Computed values

Si-I, substitutional platinum impurity (Pt_Si), lowest-energy structure taken separately for each charge by HSE (remark: the spin is unsure; a charge isn't stable at this strain) => defect level (0/-1) above Ev with -2% biaxial strain in the (001) plane, in the energetically preferred orientation 0.931 eV